formula, space group, system, theory, remark, result
Ar at the coincidence-site interface joining Mo(001) to TiN(001), -, "site of lowest segregation energy, one solute atom per 0.79 nm², near-coincidence match of 8:9 surface cells, in-plane rotation 45°, misfit accommodated by straining TiN -0.7% and -0.7%", r2SCAN, "an idealized interface, with no sites tried inside the TiN", shortest Ar–Ti interatomic distance involving the solute 2.41 angstrom; shortest Ar–Mo interatomic distance involving the solute 2.91 angstrom; shortest Ar–N interatomic distance involving the solute 2.91 angstrom; Bader charge on the Ar solute atom -0.18 e; Voronoi polyhedral volume of the Ar solute atom 19.4 Å³
ferroelectric orthorhombic hafnium(IV) oxide, -, "defect pair of a substitutional N impurity at the O site and a substitutional Sc impurity at the Hf site, charge +3, spin 1/2, on the O site with 3 Hf at a mean 2.10 Å, about C1 symmetry, nucleus: Sc with 6 O at 1.96 to 2.27 Å and 1 N at 2.29 Å, part of the defect, 2.29 Å from the atom with the most spin", r²SCAN on HSE06 geometries, the electron may be partly the host's own, spin density integrated over the atom's Voronoi cell 0.015 electrons
amorphous In-Ga-Zn oxide (In:Ga:Zn = 1:1:2), -, "Zn atom (neighbours O at 1.90, 1.94 and 2.05 Å; H at 1.68 Å; nearest metal Zn at 2.74 Å; 1.68 Å from the defect) at an O vacancy holding two H (charge +2; as one H on metal and a hydroxyl; the missing O was bonded to 1 In, 1 Ga and 2 Zn; nearest metals Zn at 2.0 Å, Zn at 2.0 Å, In at 2.2 Å, Ga at 2.4 Å and Zn at 3.4 Å)", r²SCAN ΔSCF, "not checked against measurements; a learned potential made the glass; without the cell's charged background, about 0.2 eV higher per unit of positive charge", core-electron binding energy shift ΔCEBE of Zn 2p from the Zn mean in the defect-free film 0.50 eV
"O-doped layered hexagonal Al0.75Sc0.25N, held flat, with O on 6.25% of anion sites and 2.08% of cation sites vacant for compensation", -, "wz (0001) in-plane lattice, ε_∥ = -2%, 1 SQS, Al35Sc12N45O3", LDA, not checked against measurements, a lattice parameter 3.139 angstrom; cell parameter c 4.494 angstrom
tetragonal germanium(IV) oxide, -, "substitutional Pt impurity at the Ge site, charge +1, spin 1/2, about D2h symmetry, nucleus: O with 1 Pt at 1.91 Å and 2 Ge at 1.92 Å, 1.91 Å from the atom with the most spin, mean of 2 alike", HSE06, -, ¹⁷O HFC principal value A_ii (lowest in magnitude) 10.3 MHz; ¹⁷O principal hyperfine coupling constant (middle by magnitude) 11.3 MHz; principal component of A(¹⁷O) with the largest absolute value -68.4 MHz; core spin-polarisation contribution to A_iso(¹⁷O) 22.0 MHz
reaction Co(tmeda)* → Co(CH3N(CH2)CH2CH2N(CH3)CH3)* + H* on Al/Co-terminated CoAl(110) precovered with 5.5 AlCl per nm², -, "0.91 nm² cell, tmeda: tetramethylethylenediamine", optB88-vdW//rev-vdW-DF2, the same calculation in rev-vdW-DF2 missed its lab check on clean surfaces' barriers; an adsorbed state may be short-lived, energy barrier for the surface reaction from the adsorbed initial state 1.06 eV; activation energy of the reverse reaction from the separately adsorbed products 0.84 eV
zincite (zinc monoxide), -, "substitutional K impurity at the Zn site, BTE-RTA, T = 300 K, q = -1, n_def = 1e20 cm⁻³, carrier-phonon scattering not included", r²SCAN + T-matrix and Boltzmann transport, this method missed its lab check on dopants that give free carriers; the defect's scattering is probably a little low, frequency at which the cumulative κ_L reaches 50% of its total 2.2 THz; phonon MFP Λ at κ_cum/κ_L = 50% 63 nm
H-phase WTe2 monolayer supported on a polar α-In2Se3-like Ga2S3 monolayer, -, "1×1 on 1×1 cells, the polar layer strained to fit, the polar layer's dipole away from H-WTe2, which lies on its sixfold side", rev-vdW-DF2, "not checked against measurements; rough, as the gap is nearly or fully closed", valence band offset (H-WTe2's edge minus the polar layer's) 1.609 eV; valence band edge of H-WTe2 relative to the vacuum below the polar layer -3.759 eV; conduction band offset (H-WTe2's edge minus the polar layer's) 1.028 eV; conduction band edge of H-WTe2 relative to the vacuum below the polar layer -2.604 eV
V adatom on Pd(100), -, -, RPBE, "the same calculation in r2SCAN+rVV10 missed its lab check on metal adatoms; the adatom is metastable, as it's lower once it enters or rearranges the surface; the program warned about an electronic state; the slab's magnetism may be an artefact", ΔE_ads from the free atom (negative = exothermic) -5.095 eV
the reactant complex of the gas-phase insertion Al(CH3)2Cl + GeH2 → Al(GeH2Cl)(CH3)2, -, singlet, PBE0-D3(BJ)//ωB97X-D3(BJ), not checked against measurements, 298 K enthalpy referenced to the isolated reactants -121.5 kJ/mol
reaction cyclo[C(CH3)CH2CH2CH2CH2]* → cyclo[C(CH3)CH2CH2CH2CH]* + H* on Al-terminated D023-ZrAl3(110), -, -, r²SCAN+rVV10//rev-vdW-DF2, not checked against measurements, "reaction energy E_rxn, non-interacting separate adsorbates 0.08 eV"
second transition state in the aqueous cleavage of the Si-O bond of Si(OH)3-OPO(OH)2 (a cluster model of phosphosilicate glass) by acid hydrolysis with H3O⁺, -, "3 further explicit waters, etchant at 1 mol/L, associative path; at this point: H transfer", B3LYP-D4/C-PCM, -, imag. freq. (abs. value) 352 cm-1
diamond (carbon), -, "substitutional Na, charge -1, spin 1, about C2v symmetry, nucleus: Na with 12 C at 1.87 to 2.57 Å, part of the defect, 1.87 Å from the atom with the most spin", PBEsol on HSE06 geometries, not a gapped ground state in this method; the isotropic part lacks core polarization, isotropic part of the sodium-23 hyperfine tensor -10.0 MHz; axial component (A∥ − A_iso)/2 of the sodium-23 hyperfine tensor -5.75 MHz
nitrided SiO2 on the (0001) and (000-1) faces of 4H-SiC, -, "interstitial H (charge +1; 2.0 Å into the 4H-SiC from the interface at the Si face (0001) of 4H-SiC; nearest its centre are H at 0.0 Å, C at 1.1 Å and Si at 1.8 Å) in a stack", PBEsol on HSE06 geometries, atoms' shifts narrowly missed their lab check; one small model of the interface, "defect-induced initial-state C 1s core-level shift for one atom 1.1 Å from the defect center 0.65 eV; defect-induced initial-state Si 2p core-level shift for one atom 1.8 Å from the defect center 1.08 eV; defect-induced initial-state Si 2p core-level shift for one atom 2.2 Å from the defect center 0.41 eV; defect-induced initial-state Si 2p core-level shift for one atom 2.3 Å from the defect center 0.33 eV; defect-induced initial-state Si 2p core-level shift for one atom 2.5 Å from the defect center 0.34 eV; defect-induced C 1s core-level binding energy shift (initial-state approximation, mean of 2 atoms at 2.6 Å from the defect centre) 0.69 eV"
metathesis reaction WOF4 + GeH4 → WH(O)F3 + GeH3F in the gas phase, -, -, r²SCAN-D4//ωB97X-D3(BJ), not checked against measurements, heat of reaction ΔH at 298 K 92.7 kJ/mol
"bare tetragonal SrTiO3(001), TiO2-ended", -, "ordered monolayer of the sulfonic acid C6H6O3S (R-SO3H → RSO3* + H*, R = phenyl, H* on a surface anion), Γ = 3.3 molecules nm⁻², 1/cell", r²SCAN+rVV10 on rev-vdW-DF2 geometries, not checked against measurements, monolayer formation energy per molecule from the uncoated substrate and the vapor (negative values favorable) -3.22 eV
amorphous In-Ga-Zn-O (In:Ga:Zn = 2:1:2), -, "H atom (of a hydroxyl; nearest O at 1.004 and 1.64 Å; its O has Ga at 1.96 Å (which has 5 O), In at 2.26 Å (6 O), In at 2.26 Å (6 O)) at interstitial H (charge +1; as a hydroxyl; nearest metals Ga at 2.5 Å, Ga at 2.5 Å, Zn at 2.6 Å, In at 2.7 Å and In at 2.7 Å)", HSE06 on r²SCAN geometries, "such values missed their lab check, which had only other elements; a learned potential made the glass; includes a lasting rearrangement of the glass", ²H QCC (C_Q) 0.184 MHz; asymmetry η_Q of the quadrupole coupling tensor 0.04
ZrSi2, Cmcm, "Ar trapped at a vacancy of Zr, Ar next to 10 Si, including the vacancy's formation, Ar taken from Ar gas, removed Zr referred to the pure element", r2SCAN, not checked against measurements, energy of solution ΔE_sol (ZPE not included) 8.47 eV; heat of solution with zero-point correction 8.52 eV
entrance-channel complex of the gas-phase MoOCl3 + SiCl3 → MoOCl2 + SiCl4 abstraction, -, on the triplet surface, ωB97X-D3(BJ), -, "ΔS(298 K, 1 bar) relative to separated reactants -183.0 J/(mol K); Mo···Si separation in the additional bonding contact between the reactants 2.76 angstrom; order of the additional molybdenum-silicon bond between the two reacting species from Mayer analysis 0.43; net Hirshfeld charge on the first reactant moiety -0.14 e; integrated spin density on the atoms of reactant 1 1.47"
amorphous In-Ga-Zn-O (In:Ga:Zn = 1:4:1), -, "In atom (bonded to 5 O at 2.07 to 2.20 Å), quenched sample no. 6, free of defects", r2SCAN, "such values missed their lab check, which had only other elements; a learned potential made the glass", ¹¹⁵In NMR quadrupolar coupling parameter C_Q 179 MHz; asymmetry η_Q of the quadrupole coupling tensor 0.77
Si32P4O74 supercell representing PSG with Si/P = 8, -, "reaction P=O + HCl → P(Cl)-OH of one molecule with one P=O bond, one typical site, bond length 1.45 Å, first shell of attacked P: O at 1.45, 1.57, 1.57, 1.58 Å, first shell of double-bonded O: 1 P", r²SCAN on r²SCAN+rVV10 geometries, "barely checked against measurements; the glass is a bond-switching model; probably about 0.2 eV too low, to judge by coupled cluster on molecules", transition-state energy relative to the gas-phase molecule and pristine glass 1.34 eV; E_a (from the molecule's lowest state next to the bond) 1.31 eV
SiH3CH3 adsorbed on Co/Si-terminated CoSi(100) precovered with 4.3 PF3 per nm², -, 1.17 nm² cell, optB88-vdW//rev-vdW-DF2, the same calculation in rev-vdW-DF2 missed its lab check on clean surfaces; it may split as it lands, change in adsorption energy relative to the clean surface (positive = weaker binding) -0.04 eV
α-aluminum(III) oxide, -, "defect pair of a substitutional Zn impurity at the Al site and a substitutional Zr impurity at the Al site, charge -1, spin 1/2, about C1 symmetry, nucleus: Zn with 6 O at 1.91 to 2.24 Å, part of the defect, 2.82 Å from the atom with the most spin", r²SCAN on HSE06 geometries, -, zinc-67 nuclear quadrupole coupling constant (NQCC) 17.8 MHz; spin density integrated over the atom's Voronoi cell 0.006 electrons
monoclinic zirconium(IV) oxide, P2_1/c, "defect pair of a substitutional Cl impurity at the O site and a substitutional Y impurity at the Zr site, charge +1, spin 1/2, on the O site with 3 Zr at a mean 2.09 Å, about C1 symmetry, nucleus: Zr with 6 O at 2.04 to 2.23 Å and 1 Cl at 2.57 Å, 4.92 Å from the atom with the most spin", r²SCAN on HSE06 geometries, this charge is never the stable one; the isotropic part lacks core polarization; in a test radical the isotropic part was over 25% off the all-electron value, ⁹¹Zr dipolar hyperfine term T (A∥ = a_iso + 2T) -3.67 MHz
Al on Si's site near the interface of Si3N4 on the polar faces of Al0.25Ga0.75N, -, "1.7 Å into the amorphous Si3N4 from interface 1, the metal face, (0001), of Al0.25Ga0.75N against Si3N4, at a site bonded to 4 N", HSE06, one site in one model; one charge is only metastable; the glass itself may hold the carrier; involves a charge at which the stack's own anions bond to each other; this method missed its lab check; includes rebonding, "total mass-weighted displacement, +1/0 6.2 amu^½ Å"
4H-SiC, P63mc, "Al on Si's site next to Cl on C's site, 4H polytype, charge -1, spin 1/2, on the hexagonal site of C and the quasi-cubic site of Si, about C1 symmetry, nucleus: Al with 3 C at 1.92 to 1.93 Å and 1 Cl at 2.25 Å, part of the defect, 3.8 Å from the atom with the most spin", r²SCAN on HSE06 geometries, the isotropic part lacks core polarization, ²⁷Al isotropic hyperfine coupling constant 0.40 MHz; ²⁷Al anisotropic hyperfine constant b (A∥ = a + 2b) 0.15 MHz
ferroelectric Pca2_1 Hf0.5Zr0.5O2(001) film sandwiched between W(110) electrodes under short-circuit conditions, -, "8 cation planes thick, ordered alloy, bcc W strained to fit the film, abrupt single-domain model, polarization counted from cubic fluorite, with Zr in place of all the outermost cations at its top interface", r²SCAN+rVV10, "not checked against measurements; such voltages were far off in lab checks, mostly with the wrong sign", V_bi at D = 0 (top electron barrier minus bottom) 0.04 V
amorphous In-Ga-Zn-O (In:Ga:Zn = 4:1:1), -, "In atom (bonded to 6 O; to 7 O without the defect; 2.58 Å from the defect) at an O vacancy holding one H (charge +1; as H on metal; the missing O was bonded to 3 In and 1 Zn; nearest metals In at 2.2 Å, In at 2.3 Å, Zn at 2.5 Å, In at 2.6 Å and Ga at 3.3 Å)", r2SCAN, "not checked against measurements; a learned potential made the glass; without the cell's charged background, about 0.2 eV higher per unit of positive charge; with the core hole its sign may differ", initial-state contribution to the In 1s binding energy shift from the average over In atoms in the defect-free film 0.28 eV; defect-induced initial-state shift in the In 1s binding energy of the same atom 0.24 eV
an extra Sn atom in amorphous ZrO2, -, "charge +3, Fermi level at mid-gap, mean over cells' lowest sites", PBEsol on r²SCAN geometries, not checked against measurements; a learned potential made the glass, solution energy relative to bulk Sn 0.31 eV; incorporation energy relative to an isolated Sn atom -3.26 eV
polar orthorhombic (Pca21) ZrO2 with Ce on 12.5% of the cation sites, -, "(001) film at -2% biaxial strain, one quasi-random Zr28Ce4O64 cell, lowest unconstrained path found for polarization reversal in 32 formula units", PBEsol, not checked against measurements, activation barrier for ferroelectric switching 15.1 meV per formula unit
Mo(110) surface with a 1/2 ML (2×1) oxygen overlayer in threefold sites, -, "Mo atom (bonded to O and 4 Cl, and to O of the surface) of intact adsorbed MoOCl4, θ = 0.89 nm⁻²", r²SCAN ΔSCF on r²SCAN+rVV10 geometries, "not checked against measurements; partly dissociated, with a bond stretched by over 18%; at best metastable, as a reacted form is lower; about the mean of a spin-split line; less sure for a transition metal in a compound", "E_B(Mo 3d5/2) + φ(adsorbate-free surface) − E_B(Mo 3d5/2 of gaseous MoOCl4, site bonded to O and 4 Cl) -6.22 eV; initial-state part of the Mo 3d5/2 shift (relative to Mo bonded to O and 4 Cl in gaseous MoOCl4, after adding the adsorbate-free surface's work function) -2.77 eV; final-state (screening) part of the Mo 3d5/2 shift (relative to Mo bonded to O and 4 Cl in gaseous MoOCl4, after adding the adsorbate-free surface's work function) -3.45 eV"
TiTaN2 (titanium tantalum nitride), I4_1/amd, "vacancy-mediated Fe diffusion, alloy with ordered site occupancy, diffusing atom at a N lattice site, forming a pair with a missing N atom", RPBE on r²SCAN geometries, the same calculation in r2SCAN missed its lab check; diffusion in real samples may be far faster, equilibrium-vacancy diffusion activation energy with the chemical potential set by N2 3.24 eV